* rhodium aluminide (Pm-3m, No. 221), argon trapped by the aluminum vacancy, Ar next to 8 Rh and 6 Al: r²SCAN nearest Ar–Rh separation 2.72 Å, nearest Ar–Al separation 3.00 Å, distance from Ar to the nearest ideal Al lattice site (vacant) 0.00 Å